{"compound": "Pd2Pt4Cu3Zn3", "space_group": "P4/mmm", "system": "no spin", "method": "r2SCAN", "bulk modulus B [GPa]": 185}
{"compound": "MnFeCoIr", "space_group": "F-43m, #216", "method": "r2SCAN", "formation enthalpy [eV per atom]": -0.25}